A surface Si atom (bonded to 2 F and 2 O, and to O of the adsorbate; 1.2 Å below the adsorbate-free surface's top heavy atom) beside intact adsorbed MeOH on α-quartz SiO2(0001) with 9.7 F per nm² (coverage 0.70 per nm²) was studied in r²SCAN ΔSCF on r²SCAN+rVV10 geometries (remark: its lab check passed, but had no case like this), where its E_B(Si 2p3/2) (adsorbate-free surface E_vac = 0, calibrated to one experimental line) equals 110.16 eV, its Si 2p3/2 relative binding energy (substrate line set to zero) equals 0.47 eV, its Si 2p3/2 core-level shift excluding final-state screening, relative to the same line of the substrate equals 0.18 eV and its final-state contribution to the Si 2p3/2 core-level shift relative to the substrate peak equals 0.29 eV.

A Si atom (in C3H9Si; bonded to 3 C, and to O of the surface) of reacted SiMe3Cl (split into C3H10OSi (with OH from the slab, with no bond to the surface) and Cl (on Zn)) on hydroxylated wurtzite ZnO(101̄0), with 3.0 terminal OH, 3.0 bridging OH and 3.0 H₂O per nm² of surface (coverage 0.75 per nm²) was studied in r²SCAN ΔSCF on r²SCAN+rVV10 geometries (remark: its lab check passed, but had no case like this; other products may be lower), where its E_B(Si 2p3/2) (adsorbate-free surface E_vac = 0, calibrated to one experimental line) equals 105.70 eV.

Within PBEsol ΔSCF on r²SCAN+rVV10 geometries, a surface Si atom (bonded to 4 Ni and Si, and to O of the adsorbate; level with the adsorbate-free surface's top heavy atom) beside intact adsorbed AlMe2(OiPr) on clean NiSi(010) surface (indexed in Pnma with b as the shortest axis) (coverage 0.44 per nm²) (remark: its lab check passed, but had no case like this; the thin slab distorts; the surface is metastable, as it has a lower form; at best metastable, as a reacted form is lower) is found to have a Si 2p3/2 binding energy (referenced to the Fermi level, calibrated to one measured line) of 100.25 eV and a Si 2p3/2 relative binding energy (substrate line set to zero) of 0.48 eV.

A surface Si atom (bonded to 2 Si, and to 2 Cl of the adsorbate; 1.2 Å above the adsorbate-free surface's top heavy atom) beside reacted Cl2 (split into 2 × Cl (on Si)) on H/Si(110) (1 ML, one H on each top Si) (coverage 0.80 per nm²) was studied in r²SCAN ΔSCF on r²SCAN+rVV10 geometries (remark: other products may be lower), where its E_B(Si 2p3/2) (adsorbate-free surface E_vac = 0, calibrated to one experimental line) equals 106.01 eV, its Si 2p3/2 relative binding energy (substrate line set to zero) equals 2.13 eV, its Si 2p3/2 core-level shift excluding final-state screening, relative to the same line of the substrate equals 1.52 eV and its final-state contribution to the Si 2p3/2 core-level shift relative to the substrate peak equals 0.61 eV.

A surface Si atom (bonded to Si and 2 Ge, and to C of the adsorbate; 0.7 Å below the adsorbate-free surface's top heavy atom) beside intact adsorbed CO on clean p(2×2)-reconstructed Si₀.₅Ge₀.₅(100) surface with asymmetric dimers (coverage 0.82 per nm²) was studied in PBEsol ΔSCF on r²SCAN+rVV10 geometries (remark: one random arrangement of the alloy), where its E_B(Si 2p3/2) (adsorbate-free surface E_vac = 0, calibrated to one experimental line) equals 104.89 eV and its Si 2p3/2 relative binding energy (substrate line set to zero) equals 0.60 eV.

A surface Si atom (bonded to 3 Co and 3 Si, and to Cl and Mo of the adsorbate; 0.1 Å below the adsorbate-free surface's top heavy atom) beside intact adsorbed MoOCl4 on clean Si-Co-Si trilayer-terminated CoSi₂(111) (coverage 0.91 per nm²) was studied in r²SCAN ΔSCF on r²SCAN+rVV10 geometries (remark: its lab check passed, but had no case like this; partly dissociated, with a bond stretched by over 18%; at best metastable, as a reacted form is lower), where its Si 2p3/2 binding energy (referenced to the Fermi level, calibrated to one measured line) equals 99.34 eV, its Si 2p3/2 relative binding energy (substrate line set to zero) equals -0.05 eV, its Si 2p3/2 core-level shift excluding final-state screening, relative to the same line of the substrate equals 0.05 eV and its final-state contribution to the Si 2p3/2 core-level shift relative to the substrate peak equals -0.10 eV.